## trigonal La2 Sr1 (P-3m1, No. 164), (10-11) surface plane, slab thickness = 15.5 Å
r²SCAN results
average nearest-neighbor distance: 3.677 Å
distance between the top and bottom atomic planes of the slab: 13.75 Å
minimum nearest-neighbour distance: 3.506 Å

## monoclinic Ag1 Fe2 Pd6 (C2/m, No. 12), (100) surface plane, slab thickness = 8.1 Å
r²SCAN results
average nearest-neighbor distance: 2.571 Å
distance between the top and bottom atomic planes of the slab: 6.860 Å
minimum nearest-neighbour distance: 2.386 Å

## hexagonal C2 Ga1 Mn4 Zn1 (P-6m2, No. 187), (11-20) surface plane, slab thickness = 7.1 Å
PBEsol results
average nearest-neighbor distance: 2.054 Å
distance between the top and bottom atomic planes of the slab: 5.723 Å
minimum nearest-neighbour distance: 1.844 Å

## orthorhombic In1 Po1 Rb1 (Cmcm, No. 63), (001) surface plane, slab thickness = 5.5 Å
r²SCAN results
average nearest-neighbor distance: 3.278 Å
distance between the top and bottom atomic planes of the slab: 3.082 Å
minimum nearest-neighbour distance: 3.056 Å

## Sc2FeAg (P4/mmm), (110) surface, 6.6 Å film
r²SCAN results
remark: doubtful
average nearest-neighbor distance: 2.691 Å
distance between the top and bottom atomic planes of the slab: 4.491 Å
minimum nearest-neighbour distance: 2.510 Å

## monoclinic Pd5 Pt1 (C2/m, No. 12), (100) surface plane, slab thickness = 9.0 Å
r²SCAN results
average nearest-neighbor distance: 2.734 Å
distance between the top and bottom atomic planes of the slab: 6.838 Å
minimum nearest-neighbour distance: 2.708 Å

## tetragonal Co2 Sn1 U2 (P4/mbm, No. 127), (100) surface plane, slab thickness = 7.2 Å
PBEsol results
average nearest-neighbor distance: 2.490 Å
distance between the top and bottom atomic planes of the slab: 5.590 Å
minimum nearest-neighbour distance: 2.412 Å

## rhombohedral Co1 F6 Os1 (R-3, No. 148), (11-20) surface plane, slab thickness = 10.4 Å
r²SCAN results
average nearest-neighbor distance: 1.912 Å
distance between the top and bottom atomic planes of the slab: 10.34 Å
minimum nearest-neighbour distance: 1.798 Å

## orthorhombic Ir1 Pt1 Si2 Zr2 (Pmn21, No. 31), (100) surface plane, slab thickness = 7.8 Å
r²SCAN results
average nearest-neighbor distance: 2.495 Å
distance between the top and bottom atomic planes of the slab: 6.304 Å
minimum nearest-neighbour distance: 2.327 Å

## trigonal Au1 Cu1 Ni2 Sn4 (P-3m1, No. 164), (10-10) surface plane, slab thickness = 3.5 Å
r²SCAN results
average nearest-neighbor distance: 2.547 Å
distance between the top and bottom atomic planes of the slab: 2.201 Å
minimum nearest-neighbour distance: 2.514 Å

## Ca3 Mg4 Y2, (0001)-oriented slab, about 10 Å thick, orientation given in the ordered crystal's axes, with strontium in place of the outermost calcium
PBEsol results
average nearest-neighbor distance: 3.295 Å
height difference Δz between the highest and lowest atoms: 9.288 Å
nearest-neighbour distance from a substitution site to the rest of the slab: 3.466 Å

## Ca, (0001)-oriented slab, ≈13 Å thick, Ca → Sr substitution at the outermost Ca sites
PBEsol results
average nearest-neighbor distance: 3.841 Å
height difference Δz between the highest and lowest atoms: 9.871 Å
nearest-neighbour distance from a substitution site to the rest of the slab: 3.993 Å

## monoclinic S2 Se4 Sn2 Ti1 (C2/m, No. 12), ultrathin sheet, number of layers: 1
HSE06+D3 results
average nearest-neighbor distance: 2.570 Å
height difference Δz between the highest and lowest atoms: 3.124 Å
cell parameter a: 3.669 Å
lattice parameter b: 19.26 Å

## sigma-Ni2P2O7, (010) surface plane, slab thickness = 9.8 Å
HSE06 results
remark: not the ground state
average nearest-neighbor distance: 1.610 Å
distance between the top and bottom atomic planes of the slab: 9.093 Å
minimum nearest-neighbour distance: 1.513 Å

## YMnPdSi2 (I-4m2), (100) surface, 4.0 Å film
r²SCAN results
average nearest-neighbor distance: 2.510 Å
distance between the top and bottom atomic planes of the slab: 2.858 Å
minimum nearest-neighbour distance: 2.363 Å

## hexagonal ordered HfAs0.5P0.5 (P63/mmc, No. 194), (11-20) surface plane, slab thickness = 9.2 Å
PBEsol results
average nearest-neighbor distance: 2.518 Å
distance between the top and bottom atomic planes of the slab: 7.694 Å
minimum nearest-neighbour distance: 2.431 Å

## hexagonal Ga1 Y1 Zn2 (P63/mmc, No. 194), (10-10) surface plane, slab thickness = 7.4 Å
r²SCAN results
average nearest-neighbor distance: 2.690 Å
distance between the top and bottom atomic planes of the slab: 6.019 Å
minimum nearest-neighbour distance: 2.633 Å

## Mg3ZnGa4 (Immm), (100) surface, 7.5 Å film
r²SCAN results
average nearest-neighbor distance: 2.676 Å
distance between the top and bottom atomic planes of the slab: 6.044 Å
minimum nearest-neighbour distance: 2.567 Å

## WRhPtNi (I-4m2), (100) surface, 7.6 Å film
r²SCAN results
average nearest-neighbor distance: 2.538 Å
distance between the top and bottom atomic planes of the slab: 5.772 Å
minimum nearest-neighbour distance: 2.501 Å

## hexagonal As1 C1 Nb1 Ti1 (P-6m2, No. 187), (11-20) surface plane, slab thickness = 6.5 Å
PBEsol results
average nearest-neighbor distance: 2.203 Å
distance between the top and bottom atomic planes of the slab: 5.421 Å
minimum nearest-neighbour distance: 2.072 Å

## tetragonal Be1 Se4 Zn3 (I-42m, No. 121), (100) surface plane, slab thickness = 13.8 Å
HSE06 results
average nearest-neighbor distance: 2.291 Å
distance between the top and bottom atomic planes of the slab: 14.36 Å
minimum nearest-neighbour distance: 2.144 Å

## hexagonal Ca3 Ga3 Ge2 Mn1 (P-62m, No. 189), (10-10) surface plane, slab thickness = 12.0 Å
r²SCAN results
average nearest-neighbor distance: 2.778 Å
distance between the top and bottom atomic planes of the slab: 11.18 Å
minimum nearest-neighbour distance: 2.651 Å

## monoclinic C3 La2 Mo1 W1 (Cm, No. 8), (010) surface plane, slab thickness = 5.1 Å
r²SCAN results
average nearest-neighbor distance: 2.152 Å
distance between the top and bottom atomic planes of the slab: 3.638 Å
minimum nearest-neighbour distance: 1.986 Å

## monoclinic Au1 Zn5 (P21/m, No. 11), (010) surface plane, slab thickness = 12.0 Å
r²SCAN results
average nearest-neighbor distance: 2.590 Å
distance between the top and bottom atomic planes of the slab: 10.58 Å
minimum nearest-neighbour distance: 2.541 Å